r²SCAN+rVV10 run on Mn₃Ga₂Al in Cmmm, No. 65 finished: ΔEf = -0.3 eV atom⁻¹
PET-OMAD-S (machine-learned potential) run on RuTi₂ in I4/mmm, No. 139 finished: ΔEf = -0.5 eV atom⁻¹
WC run on Ca₂IrCuN₂ in Pmmm, No. 47 (remark: doubtful: it includes the strain energy of another functional's geometry) finished: ΔEf = -0.7 eV atom⁻¹
WC run on Sr₆GeO₈ in Fm3̄m, No. 225 (remark: doubtful: it includes the strain energy of another functional's geometry) finished: ΔEf = -2.6 eV atom⁻¹